Simulation summary

[DFT (PBEsol)] YSc3Al3N7 in R3m, #160, (0001)-plane biaxial strain: +1.2%: energy difference ΔE with respect to the unstrained lattice = 4.484 meV per atom, average in-plane stress (tensile positive) = 5.853 GPa
[DFT (PBEsol)] Rb2TaNbO6 in Fm-3m, #225, same cell size and shape as K2TaNbO6: effective mass of electrons = 0.38 m_e
[rev-vdW-DF2] β-SnSe in Cmcm: unit-cell edge length a = 4.265 Å, b-axis length = 11.76 Å, c-axis lattice parameter = 4.272 Å, density = 6.128 g/cc, mean nearest-neighbour distance = 2.742 Å, min. Se–1NN distance = 2.742 Å; vs lab value: SnSe (orthorhombic distorted rock salt, Pnma): density = 6.18 g/cm³ (300 K)
[r2SCAN meta-GGA] AgCuPdSn in Pm, -2.4% biaxial strain in the (100) plane: volume = 16 Å³ per atom
[HSE06@PBE] cesium hexabromoselenate(IV) in Fm-3m, #225: calculated minimum direct energy gap = 2.861 eV
[PET-OMat-S (machine-learned potential)] Hg3Zn3TeS2Se3 in P31m, #157: elastic stiffness coefficient c44 = 17.10 GPa, VRH Poisson's ratio = 0.321, longitudinal sound velocity v_l (polycrystalline) = 3.418 km/s, shear sound speed (polycrystalline) = 1.755 km/s, Debye characteristic temperature from elastic data = 195.7 K
[r2SCAN meta-GGA] ThCo2H2 in P6/mmm, #191: ΔH_f = -0.2 eV atom⁻¹
[revPBE+D3(BJ)] CuO4I in I-42m, #121, same cell size and shape as AgO4I: calculated electronic band gap = 0.0 eV
[r2SCAN meta-GGA] SrAl2ZrO6 in P4/mmm, #123, 6 GPa: volume = 10 Å³ per atom
[HSE03] ZrTiSn2S8 in C2/m, #12, (001)-plane biaxial strain: -2.4%: calculated minimum direct energy gap = 0.798 eV
[DFT (PBEsol)] Ga2NAs in Cm, #8, same cell size and shape as Ga2NP: DOS within ~0.4 eV of E_F = 0.055 states/eV per atom
[HSE06@PBE] Ge2SiN4 in Cc, #9, 16 GPa: calculated electronic band gap = 4.9 eV
[r2SCAN meta-GGA] Al2AsSb in P3m1, #156: B_0 = 64 GPa
[BLYP] Ba2ZrPbO6 in P4/mmm, #123: ΔH_f = -2.6 eV atom⁻¹
[DFT (PBEsol)] dyscrasite (Ag3Sb) in Pmm2, #25, uniaxial strain ε = -1% along [001]: DOS within ~0.2 eV of E_F = 0.281 states/eV per atom, mean magnitude of the group velocity on the Fermi surface = 9.489 10⁵ m/s, energy difference ΔE with respect to the unstrained lattice = 0.353 meV per atom, uniaxial stress (tension positive) = -0.556 GPa
[DFT (PBEsol)] TaNb2MoCo8 in P3m1, #156: DOS within ~0.4 eV of E_F = 1.486 states/eV per atom, degree of spin polarisation around E_F = -6.07 %, maximum atom-resolved spin moment = 0.599 μ_B